Computed values

Compound & Space group & Case & Theory & Remark & Result \\
\hline
GaP & F-43m & Si on Ga's site at the P core of the 30° Shockley partial, Burgers vector 1/6⟨112⟩, line along ⟨110⟩, glide plane (111), core structure: glide set, with its core atoms paired along the line, one defect per 15.4 Å of line & HSE06 on r2SCAN geometries & not checked against measurements; includes the potential of a charged line, which depends on the cell & transition level above the bulk valence band (+1/-1, at the core) 1.03 eV \\
InP & F-43m & Mg on In's site at the In core of the 90° Shockley partial, Burgers vector 1/6⟨112⟩, line along ⟨110⟩, glide plane (111), core structure: glide set, with the double-period reconstruction, one defect per 16.7 Å of line & HSE06 on r2SCAN geometries & not checked against measurements; includes the potential of a charged line, which depends on the cell & transition level above the bulk valence band (+1/-1, at the core) 1.12 eV \\
Ge & No. 227 & Sb dopant on the Ge lattice site at the Shockley partial with 90° between its line and Burgers vector, Burgers vector 1/6⟨112⟩, line along ⟨110⟩, glide plane (111), core structure: glide set, with the single-period reconstruction, one defect per 16.1 Å of line & r2SCAN meta-GGA & not checked against measurements & transition level above the bulk valence band (0/-1, at the core) 0.12 eV \\
ZnS & No. 216 & nitrogen on the sulfur site at the undissociated screw dislocation, Burgers vector 1/2⟨110⟩, line along ⟨110⟩, core structure: shuffle set, in the middle of a six-membered ring, one defect per 15.2 Å of line & r2SCAN meta-GGA & not checked against measurements & transition level above the bulk valence band (+1/-1, at the core) 0.25 eV; transition level above the bulk valence band (0/-1, in the bulk) 0.12 eV \\
ZnO & P63mc & As on O's site at the threading mixed (a+c) dislocation, Burgers vector 1/3⟨11-23⟩, line along [0001], glide plane (1-100), lowest core structure found, one defect per 10.4 Å of line & HSE06 on r2SCAN geometries & not checked against measurements & transition level above the bulk valence band (+2/+1, at the core) 1.35 eV \\
GaAs & No. 216 & Te-on-As substitution at the Ga-core perfect 60° dislocation, Burgers vector 1/2⟨110⟩, line along ⟨110⟩, glide plane (111), core structure: glide set, with a 5/7 ring and a single period, one defect per 16.0 Å of line & HSE06 on r2SCAN geometries & not checked against measurements; includes the potential of a charged line, which depends on the cell & transition level above the bulk valence band (+1/-1, at the core) 0.96 eV \\
SiC & No. 216 & Si-site Ta impurity at the Lomer edge dislocation with C core, Burgers vector 1/2⟨110⟩, line along ⟨110⟩, glide plane (001), core structure: 5/7 ring, one defect per 12.3 Å of line & r2SCAN meta-GGA & not checked against measurements; the crystal between the cell's cores is strongly sheared & transition level above the bulk valence band (+1/0, at the core) 1.54 eV \\
AlP & No. 216 & copper on the aluminum sublattice at the P-core 30° Shockley partial dislocation, Burgers vector 1/6⟨112⟩, line along ⟨110⟩, glide plane (111), core structure: glide set, with its core atoms paired along the line, one defect per 15.5 Å of line & r2SCAN meta-GGA & not checked against measurements; includes the potential of a charged line, which depends on the cell & transition level above the bulk valence band (-1/-2, at the core) 1.35 eV \\
ZnSe & No. 216 & sodium on the zinc site at the undissociated screw dislocation, b = 1/2⟨110⟩, line direction ⟨110⟩, lowest-energy core structure found, one defect per 16.0 Å of line & r2SCAN meta-GGA & not checked against measurements & transition level above the bulk valence band (+1/-1, at the core) 0.35 eV \\
Si & No. 227 & interstitial hafnium atom at a 90° Shockley partial dislocation, Burgers vector 1/6⟨112⟩, line along ⟨110⟩, glide plane (111), core structure: glide set, with the double-period reconstruction, one defect per 15.4 Å of line & r2SCAN meta-GGA & not checked against measurements; an electronic state is unsure & transition level above the bulk valence band (+1/0, at the core) 0.38 eV; transition level above the bulk valence band (+1/0, in the bulk) 0.63 eV; transition level above the bulk valence band (0/-1, in the bulk) 0.72 eV \\